DFT results

An F atom (in F5W; bonded to W, and to Hf of the surface; F-W 2.12 Å, F-surface Hf 2.10 Å) of reacted WF6 (split into F5OW (with O from the slab, on Hf) and F (on Hf)) on clean monoclinic HfO<sub>2</sub>(001) surface (θ = 0.95 nm⁻²) was studied in r²SCAN ΔSCF on r²SCAN+rVV10 geometries (remark: not checked against measurements; the surface is metastable, as it has a lower form; other products may be lower), where its core-level F 1s binding-energy shift (relative to F bonded to W in gaseous WF6) equals -1.76 eV, its initial-state part of the F 1s shift (relative to F bonded to W in gaseous WF6) equals -0.70 eV and its final-state (screening) part of the F 1s shift (relative to F bonded to W in gaseous WF6) equals -1.06 eV.

An F atom (in a molecule with no bond to the surface; bonded to Cl; one of 2 alike) of intact adsorbed ClF3 on F/a-Al<sub>2</sub>O<sub>3</sub> at 7.2 F atoms nm⁻² (θ = 0.90 nm⁻²) was studied in HSE06 ΔSCF on r²SCAN+rVV10 geometries (remark: not checked against measurements; one small patch, and a learned potential made the glass; the surface is metastable, as it has a lower form; partly dissociated, with a bond stretched by over 18%; a bond of the surface opens; less sure, as electrons probably drifted into a level that the hole pulls down), where its core-level F 1s binding-energy shift (relative to F bonded to Cl in gaseous ClF3, 1.71 Å from its heavy neighbour) equals 1.92 eV.

An F atom (bonded to Si; one of 2 alike) of intact adsorbed SiF2 on clean (110)-oriented RuAl surface (θ = 1.00 nm⁻²) was studied in PBEsol ΔSCF on r²SCAN+rVV10 geometries (remark: not checked against measurements), where its core-level F 1s binding-energy shift (relative to F bonded to Si in gaseous SiF2, after adding the adsorbate-free surface's work function) equals -3.47 eV.

Within PBEsol ΔSCF on r²SCAN geometries, F-site O (OF) in cubic calcium difluoride (charge -1, atom: F with 4 Ca at 2.29 to 2.39 Å and 1 O at 2.83 Å, 2.8 Å from the defect) (remark: such values missed their lab check, which had only other elements) is found to have a core-level F 1s binding-energy shift (relative to the perfect crystal) of -0.70 eV.